Computed values

crystal & symmetry & system & functional & result \\
\hline
trigonal Mg2Sn5Te8 & P-3m1 & - & r2SCAN & formation energy per atom -0.43 eV per atom \\
monoclinic La6Ac2O10NF & Pm & - & r2SCAN & bulk modulus B 103 GPa \\
orthorhombic BeGeN2 & Pna21 & - & r2SCAN & bulk modulus B 208 GPa \\
triclinic Lu15ScTi7GeO40 & P1 & - & r²SCANh & net magnetization 0.00 μ_B/atom \\
monoclinic Ta3AuSnC2 & P2/m & - & PBEsol & formation energy per atom -0.48 eV per atom \\
orthorhombic KCu2NbS4 & Ama2 & - & r2SCAN & D_calc 3.41 g/cm3; E_hull (compound itself excluded from the hull) -8 meV per atom; energy of cohesion 4.35 eV per atom \\
monoclinic Hf3Ti3C2N3 & Cm & (131) facet & r2SCAN & surface energy 1.81 J/m2 \\
triclinic Ba8Bi2O11 & P-1 & - & r2SCAN & D_calc 6.17 g/cm3; E_hull (compound itself excluded from the hull) 39 meV per atom; energy of cohesion 4.92 eV per atom \\
monoclinic LuWO5 & C2/c & element: O & r²SCAN+U & surface oxygen vacancy formation energy 4.15 eV \\
rhombohedral Pt2Hf8N7 & R-3m & - & r2SCAN & modulus of elasticity in shear 105 GPa; elastic modulus 275 GPa \\
hexagonal YCl2 & P63/mmc & - & r²SCAN+D4 & D_calc 3.41 g/cm3; E_hull (compound itself excluded from the hull) 30 meV per atom \\
WAlSi & Fdd2 & (010) surface & the study of adsorption in HSE06+D4 (starting from r²SCAN's structures) & hydrogen adsorption energy E_ads at the HSE06-D4 level -0.66 eV; nitrogen adsorption energy E_ads at the HSE06-D4 level -1.49 eV; ΔE_H* − ΔE_N* at the HSE06-D4 level 0.83 eV \\